Calculated properties

formula & space group & case & functional & remark & result \\
\hline
β-Si3N4(0001) with 6.0 NH2 and 6.0 NH per nm² & - & band of the antisymmetric Si-N stretch of NH bonded to two Si (one mode per cell) at the reacting site after the step N-H* + MoF6 → N-MoF5* + HF, 1.5 nm² cell & rev-vdW-DF2 & other bonds also changed, which the equation doesn't show; the product may have lower forms & mean length of the stretching bonds 1.717 Å \\
zinc-blende gallium monoarsenide & - & complex formed by antisite gallium on the arsenic sublattice and arsenic-site oxygen ($\mathrm{Ga_{As}}$–$\mathrm{O_{As}}$), charge -1, Cs symmetry, local vibrational mode: the 2nd highest of 2 found about its light atoms & RPBE at r2SCAN's lattice & - & harmonic wavenumber (64-site cell, one k-point) 368 cm-1 \\
decomposition of surface-bound CHCO to surface-bound CHC and oxygen adatom on Ir(100) & - & - & harmonic transition-state theory on rev-vdW-DF2 & this method missed its lab check on barriers & log10 of the forward rate constant in s⁻¹ (200 °C) -3.9; log10 of the forward rate constant in s⁻¹ (300 °C) -1.0; log10 of the forward rate constant in s⁻¹ (400 °C) 1.0; log10 of the backward rate constant in s⁻¹ (300 °C, per site at unit coverages) -1.0 \\
O on As's site near the interface of Al2O3 on As-terminated In0.5Ga0.5As(001) & - & 7.3 Å into the In0.5Ga0.5As from interface 1, the upper As-terminated (001) face of In0.5Ga0.5As against Al2O3, at a site bonded to 2 Ga + 2 In & TASK & one site in one model; the same calculation in HSE06 missed its lab check & effective correlation energy U (charge 0) -0.65 eV \\
alpha-Al2O3 & R-3c & Zr on Al's site next to interstitial H, in its lowest form at each charge & hybrid DFT (HSE06) & not checked against measurements & relaxation volume (charge 0) 13.1 Å³; slope of the formation energy with tensile biaxial strain in the (001) plane (charge 0) -434 meV/%; slope of the formation energy with tensile strain under uniaxial stress along [100] (charge 0) -152 meV/% \\
bare wurtzite ZnO(10-10) & - & F atom (bonded to 2 Zn of the surface) of reacted ClF3 (split into ClF2 (on O and Zn) and F (on Zn)), coverage 0.75 per nm² & HSE06 ΔSCF on r2SCAN+rVV10 geometries & not checked against measurements; other products may be lower & core-level F 1s binding-energy shift (relative to F bonded to Cl in gaseous ClF3, a mean over 3 such atoms) -4.35 eV \\
bare hexagonal La2O3(0001) & - & ordered monolayer of the sulfonic acid C18H38O3S (R-SO3H → RSO3* + H*, R = octadecyl, H* on a surface anion), 4.99 molecules per nm², 2 per cell & optB88-vdW on rev-vdW-DF2 geometries & not checked against measurements; includes a rearrangement of the surface & reaction energy per molecule (from the uncoated surface and the gas, negative if favourable) -3.81 eV \\
amorphous oxide with a metal composition of In:Ga:Zn = 2:1:3 & - & Ga atom (bonded to 5 O at 1.90 to 2.14 Å), defect-free, quenched sample 7 & HSE06 on r2SCAN geometries & such values missed their lab check; a learned potential made the glass & quadrupole coupling C_Q of ⁷¹Ga 20.3 MHz \\
amorphous indium gallium oxide with an atomic In:Ga ratio of 3:1 & - & hydroxyl's O at interstitial H (charge +1) & LAK with a full core hole on r2SCAN geometries & such values missed their lab check; a learned potential made the glass; some sites aren't minima in HSE06; some sites include a lasting rearrangement of the glass & onset of the O K-edge absorption (where the cross-section reaches 0.25 Mb, with 1 eV broadening, calibrated to ZnO's measured peak, mean over 33 sites) 533.47 eV; onset of the O K-edge absorption (where the cross-section reaches 0.25 Mb, with 1 eV broadening, calibrated to ZnO's measured peak, lowest of 33 sites) 532.85 eV; onset of the O K-edge absorption (where the cross-section reaches 0.25 Mb, with 1 eV broadening, calibrated to ZnO's measured peak, highest of 33 sites) 534.25 eV; scatter (1σ) of the onset of the O K-edge absorption (over 33 sites) 0.36 eV; onset of the O K-edge absorption (where the cross-section reaches 0.25 Mb, with 1 eV broadening, calibrated to ZnO's measured peak, mean over the 9 sites where it's bonded to 2 In and 1 Ga) 533.69 eV; onset of the O K-edge absorption (where the cross-section reaches 0.25 Mb, with 1 eV broadening, calibrated to ZnO's measured peak, mean over the 17 sites where it's bonded to 3 In) 533.33 eV \\
amorphous indium zinc oxide with an atomic In:Zn ratio of 1:3 & - & Zn atom (bonded to 4 O at 1.90 to 2.21 Å), defect-free, quenched sample 5 & DFT (r2SCAN) & such values missed their lab check; a learned potential made the glass & quadrupole coupling C_Q of ⁶⁷Zn -28.8 MHz; field-gradient asymmetry η 0.85 \\
BN in the cubic F-43m structure with 6.25% of the B atoms replaced by Si (5.3×10²¹ cm⁻³) & - & periodic array of neutral dopants, at the undoped r2SCAN lattice, no spin-orbit coupling & HSE06 on r2SCAN geometries & this method missed its lab check & theoretical change in the band gap on doping (between the host-like band edges) -0.465 eV \\
ordered ZnSe$_{0.25}$S$_{0.75}$ & P-43m, no. 215 & zinc-site ruthenium ($\mathrm{Ru_{Zn}}$), an ordered alloy & hybrid DFT (HSE06) & - & zero phonon line (hole capture at charge -1) 2.06 eV; relaxation energy (hole capture at charge -1) 0.23 eV; mean phonon energy (hole capture at charge -1) 27 meV; lower bound on the Huang Rhys factor (hole capture at charge -1) 8.6; classical barrier to nonradiative capture (hole capture at charge -1) 3.61 eV; emission peak if radiative (hole capture at charge -1) 1.83 eV \\
gas-phase ligand exchange Ru(CH3)Cp(CO)2 + SiH3N(CH3)2 → Ru(N(CH3)2)Cp(CO)2 + SiH3CH3 & - & - & ωB97M-V//ωB97X-D3(BJ) & not checked against measurements & reaction enthalpy at 298 K 64.5 kJ/mol; Gibbs energy of reaction at 100 °C and 1 bar 73.2 kJ/mol; Gibbs energy of reaction at 200 °C and 1 bar 75.7 kJ/mol; Gibbs energy of reaction at 300 °C and 1 bar 78.2 kJ/mol; Gibbs energy of reaction at 400 °C and 1 bar 80.7 kJ/mol \\
w-AlN(0001) capacitor (Pt(111) electrodes, shorted, V = 0) & - & 8 cation planes thick, fcc Pt strained to fit the film, abrupt single-domain model, with 1 N removed and 1 O added for each outermost cation at its top interface, polarized toward the top interface, at the interface that the polarization points toward & r2SCAN+rVV10 & not checked against measurements; an electrode reconstructed & distance from the film's outermost cations to the electrode's first plane 2.02 Å; buckling of the electrode's first plane 0.11 Å; Bader charge of the nearer half of the electrode -13.20 e/nm²; mean Bader charge of the film's outermost O -1.73 e; greatest height of the film's O beyond its outermost cations -1.02 Å \\
TiN(111), with a full layer of NH in the places of the next N & - & surface N atom (bonded to 2 H and 3 Ti; donating 2 H bonds to N; 0.2 Å above the adsorbate-free surface's top heavy atom) beside adsorbed atomic H, coverage 1.08 per nm² & PBEsol ΔSCF on r2SCAN+rVV10 geometries & its lab check passed, but had no case like this; an idealized termination; the hole is probably overscreened in this small cell & core-level N 1s binding energy (from the Fermi level, calibrated to one measured line) 398.35 eV; core-level N 1s binding-energy shift (relative to the substrate's own line) 0.92 eV \\
Ge–O bond cleavage in Ge(OH)$_{3}$-OSiH$_{3}$ (a cluster model of SiGe oxide) by aqueous HF$_{2}$⁻ & - & 2 further explicit waters, etchant at 1 mol/L, associative path & ωB97M-V/SMD//B3LYP-D4 & this method missed its lab check & Gibbs energy of the reactant complex relative to the separated reactants (25 °C) 5.6 kJ/mol; Gibbs energy of the first transition state relative to the separated reactants (Ge-F forms, 25 °C) 20.1 kJ/mol; Gibbs energy of the intermediate relative to the separated reactants (adduct, 25 °C) 7.1 kJ/mol; Gibbs energy of the second transition state relative to the separated reactants (Ge-O breaks and H transfer, 25 °C) 35.0 kJ/mol; Gibbs energy of the product complex relative to the separated reactants (25 °C) -11.2 kJ/mol \\
the transition state of the gas-phase abstraction Ga(CH3)3 + CF3 → Ga(CH2)(CH3)2 + CHF3 & - & doublet path & ωB97X-D3(BJ) & - & magnitude of the imaginary frequency 1640 cm-1; total Hirshfeld charge on the first reactant's atoms 0.04 e; net spin population on the first reactant's atoms 0.49 \\
reaction Rh(MeCp)(chd)* + H* → Rh(chd)* + MeCpH* on Rh(211) & - & MeCpH: 1-methylcyclopentadiene, chd: 1,3-cyclohexadiene & harmonic transition-state theory on optB88-vdW//rev-vdW-DF2 & the same calculation in rev-vdW-DF2 missed its lab check on barriers; the saddle is only one stage's, and another may be higher; a lower path, on which other bonds change too, may exist; DFT didn't follow the whole path & log10 of the backward rate constant in s⁻¹ (300 °C, per site at unit coverages) -11.4 \\
aqueous WO$_{2}$(OH)-OWO$_{2}$OH + NH$_{3}$ reaction (W–O cleavage, WO$_{3}$ cluster model) & - & 3 further explicit waters, etchant at 1 mol/L, a path on which the metal first binds the new group & ωB97M-V/SMD//B3LYP-D4 & this method missed its lab check; the change with temperature is unreliable; the metal has fewer neighbors than in many solids, so may react far more easily than its film; the metal may hold too few waters; ωB97M-V's barriers on metals are below measured ones; forms with a further bridge, which can be much lower, were left out & Gibbs energy barrier at 80 °C (largest rise from the reactants or any minimum reached first) 53.1 kJ/mol; log10 of the Eyring rate per bond in s⁻¹ (80 °C, 1 mol/L of etchant) 5.0 \\
oxidative addition reaction IrCl(CO)$_{3}$ + HI → IrHClI(CO)$_{3}$ in the gas phase & - & - & PBE0-D3(BJ)//ωB97X-D3(BJ) & the same calculation in ωB97M-V missed its lab check on activation energies & activation enthalpy at 298 K (from separated reactants, singlet path) 12.5 kJ/mol \\
Pca2₁ HfO$_{2}$ with 6.25% La on cation sites, compensated by vacancies on 1.56% of O sites & - & (111) film at -2% biaxial strain, one quasi-random Hf30La2O63 cell, uniform polarization reversal with the polar and spacer layers swapping roles & r2SCAN+rVV10 & - & mean travel of the anions relative to the cations 0.566 Å; effective charge of an anion over its travel -1.95 e \\
Al3V & I4/mmm & antisite disorder, D022 structure, long-range order parameter 0.75, where 1 is ordered and 0 random, begun with parallel moments & DFT (PBEsol) & - & shortest distance from V to the nearest V 2.44 Å; shortest distance from V to the nearest Al 2.57 Å; shortest distance from Al to the nearest Al 2.59 Å \\
reaction 2 HfSi(s) + SiH2Cl2(g) → 3/2 HfSi2(s) + 1/2 HfCl4(g) + H2(g) & - & - & rev-vdW-DF2 & this method missed its lab check, putting depositions too far uphill & electronic reaction energy -0.73 eV; reaction free energy with each gas at 1 bar (200 °C) -1.00 eV; reaction free energy with each gas at 1 bar (300 °C) -1.05 eV; reaction free energy with each gas at 1 bar (400 °C) -1.10 eV \\
B-O bond cleavage in the borosilicate glass cluster model B(OH)F-OSi(OH)$_{3}$ by HF together with H$_{3}$PO$_{4}$ in aqueous solution & - & 3 further explicit waters, etchant at 1 mol/L, its parts already together, associative path & LC-ωPBE-D3(BJ)/SMD//B3LYP-D4 & this method missed its lab check; no saddle was found, so a constrained structure stands in for it & Gibbs energy of the third transition state relative to the separated reactants (B-O breaks and 2 H transfers, 25 °C) 32.1 kJ/mol \\
thermal ALD of CoSi on Co/Si-terminated CoSi(100) using CoCl$_{2}$(tmeda) followed by SiH$_{3}$N(CH$_{3}$)$_{2}$ & - & doses: 10 Pa for 2 s then 100 Pa for 10 s, with 5 s purges, tmeda: tetramethylethylenediamine & a mean-field microkinetic model on RPBE//rev-vdW-DF2 (worse than guessing on published processes) & this model missed its lab check; growth from the precursor alone may be false; the precursor already loosens a ligand as it lands; the model has no sink for the precursor's carbon, so any that stays limits growth; some by-products' volatility is assumed; no growth of CoSi, with solid C favoured; that may be false, as this functional puts deposition too far uphill & net Co growth per cycle (100 °C) 0.0098 atoms/nm²; net Si growth per cycle (100 °C) 0.019 atoms/nm² \\
amorphous Ga-Zn oxide (Ga:Zn = 1:5) & - & Ga atom (bonded to 4 O at 1.83 to 1.89 Å), defect-free, quenched sample 3 & DFT (r2SCAN) & such values missed their lab check; a learned potential made the glass & quadrupole coupling C_Q of ⁷¹Ga -12.7 MHz; field-gradient asymmetry η 0.38 \\
amorphous oxide with a metal composition of In:Ga:Zn = 10:1:1 & - & O atom (bonded to 3 In and 1 Zn; 2.80 Å from the defect) at interstitial H (charge -1; as H on metal; nearest metals Ga at 1.6 Å, In at 2.9 Å, In at 3.1 Å, Zn at 3.2 Å and In at 3.3 Å) & DFT (r2SCAN) & not checked against measurements; a learned potential made the glass; the structure isn't a minimum in HSE06; usually not the lowest form at this charge; without the cell's charged background, about 0.2 eV higher per unit of positive charge; with the core hole its sign may differ & initial-state O 1s binding-energy shift (relative to its element's mean in the defect-free film) 0.30 eV; initial-state O 1s binding-energy shift (relative to the same atom without the defect) 0.03 eV \\
amorphous indium zinc oxide with an atomic In:Zn ratio of 1:5 & - & O atom (neighbours Zn at 1.91 Å (which has 4 O), In at 2.08 Å (6 O), In at 2.13 Å (6 O)), defect-free, quenched sample 5, 1 eV broadening, energy scale calibrated to ZnO's measured peak & LAK with a full core hole on r2SCAN geometries & such values missed their lab check; a learned potential made the glass & onset of the O K-edge absorption (where the cross-section reaches 0.25 Mb) 531.48 eV; centroid of the O K-edge absorption (over 528 to 548 eV) 538.29 eV; peak energy of the O K-edge absorption (1st of 3 peaks) 533.1 eV; peak energy of the O K-edge absorption (2nd of 3 peaks) 537.7 eV; peak energy of the O K-edge absorption (3rd of 3 peaks) 543.8 eV \\
pristine (001) facet of C54-type TiSi$_{2}$ & - & surface Ti atom (bonded to 7 Si, and to F of the adsorbate; 0.1 Å above the adsorbate-free surface's top heavy atom) beside reacted SF4 (split into S (on Si and Ti), 3 × F (on Ti) and F (on Si and Ti)), coverage 0.64 per nm² & r2SCAN on r2SCAN+rVV10 geometries & the thin slab distorts; the surface is metastable, as it has a lower form; other products may be lower & Bader charge of Ti (ground state) 1.50 e; Bader charge of Ti (with the core hole, counting its charge) 1.09 e \\
a Si dangling bond (backed by two Si and one O) near the interface of SiO2 on Si(001) & - & 1.2 Å into the Si from interface 1, total charge +1, reaction: Si-H + H on an anion → bare Si + H2 & DFT (r2SCAN) & one path at one site in one model; the reactants have a lower arrangement; the same calculation in HSE06 missed its lab check & forward barrier 0.76 eV; reaction energy (final less initial state) 0.20 eV \\
V_O near the interface of m-ZrO$_{2}$ (001) over amorphous SiO$_{2}$ & - & 0.2 Å into the monoclinic ZrO2 from interface 1, total charge 0, reaction: the O vacancy + H2 → 2 H on its cations & DFT (r2SCAN) & one path at one site in one model; not checked against measurements & forward barrier 0.63 eV; reverse barrier 1.60 eV; reaction energy (final less initial state) -0.98 eV \\
the reaction SiHCl2* → SiHCl* + Cl* on Si/Ti-terminated Ti5Si3(0001) & - & - & harmonic transition-state theory on rev-vdW-DF2 & this method missed its lab check on barriers; the program warned about an electronic state; no saddle was found on the path & log10 of the forward rate constant in s⁻¹ (200 °C) 9.6; log10 of the forward rate constant in s⁻¹ (300 °C) 10.4; log10 of the forward rate constant in s⁻¹ (400 °C) 11.0; log10 of the backward rate constant in s⁻¹ (300 °C, per site at unit coverages) -0.9 \\